Compound	Case	Method	Remark	Energy relative to the bulk monoclinic (P21/c) phase and free H2O at 0 K [meV per cation]	Energy of the crystal that it was cut from relative to the bulk monoclinic (P21/c) phase [meV per cation]
unsupported 6-cation-layer ZrO₂ (010) slab cleaved from the antipolar Pbca phase	5 adsorbed H₂O per face per 51 Å² surface unit cell, indices based on a 10.1 × 5.3 × 5.1 Å unit cell	r²SCAN+rVV10	not checked against measurements	-51.8	21.0